{"formula": "hydroxylated monoclinic ZrO2(-111), with 4.5 bridging OH per nm²", "case": "reaction O-H* + Hf(MeCp)2Me(OMe) → O-Hf(MeCp)2(OMe)* + CH4 (Hf(MeCp)2Me(OMe) = methoxo(methyl)bis(methylcyclopentadienyl)hafnium), 1.33 nm² cell", "xc": "r2SCAN+rVV10", "remark": "other bonds change too", "H-C distance at the transition state (a bond that the reaction forms) [Å]": 1.49, "Hf-O distance at the transition state (a bond that the reaction forms) [Å]": 2.06, "O-H distance at the transition state (a bond that the reaction breaks) [Å]": 1.15, "Hf-C distance at the transition state (a bond that the reaction breaks) [Å]": 2.64, "lower bound on the transition state's imaginary frequency [cm-1]": 994}
{"formula": "hydroxylated α-cristobalite SiO2(101) with 4.9 single silanols per nm²", "case": "reaction O-Si(nPr)Cl2* + H2O → O-SiCl2(OH)* + C3H8 (co-reactant's ligand exchange; following O-H* + Si(nPr)Cl3 → O-Si(nPr)Cl2* + HCl; the grafted Si is bonded to one O of the surface), 1.63 nm² cell", "xc": "r2SCAN+rVV10", "H-C distance at the transition state (a bond that the reaction forms) [Å]": 1.39, "Si-O distance at the transition state (a bond that the reaction forms) [Å]": 1.72, "O-H distance at the transition state (a bond that the reaction breaks) [Å]": 1.23, "Si-C distance at the transition state (a bond that the reaction breaks) [Å]": 2.12, "lower bound on the transition state's imaginary frequency [cm-1]": 1303}
{"formula": "OH-terminated amorphous Al2O3 (7.2 OH nm⁻²)", "case": "reaction O-H* + GaMe3 → O-GaMe2* + CH4 (GaMe3 = trimethylgallium), 1.11 nm² cell", "xc": "r2SCAN+rVV10", "remark": "one patch of a glass that a learned potential made; the slab has a lower form", "H-C distance at the transition state (a bond that the reaction forms) [Å]": 1.39, "Ga-O distance at the transition state (a bond that the reaction forms) [Å]": 3.00, "O-H distance at the transition state (a bond that the reaction breaks) [Å]": 1.25, "Ga-C distance at the transition state (a bond that the reaction breaks) [Å]": 2.16, "lower bound on the transition state's imaginary frequency [cm-1]": 1038, "zero-point correction to the transition-state energy (relative to the separated reactants) [eV]": -0.03}
{"formula": "bare Mo(110) surface", "case": "reaction C4H7O* + H2O → butanal + OH* at a full inhibitor layer of butanal (bound by butanal → C4H7O* + ½ H2; 5.9 per nm²), 1.54 nm² cell", "xc": "r2SCAN+rVV10", "remark": "the reference surface relaxed to a lower form", "H-C distance at the transition state (a bond that the reaction forms) [Å]": 1.46, "O-H distance at the transition state (a bond that the reaction breaks) [Å]": 1.18, "O-Mo distance at the transition state (a bond that the reaction breaks, shortest of 3) [Å]": 2.16, "O-Mo distance at the transition state (a bond that the reaction breaks, longest of 3) [Å]": 2.95, "lower bound on the transition state's imaginary frequency [cm-1]": 1176, "zero-point correction to the transition-state energy (relative to the separated reactants) [eV]": -0.04}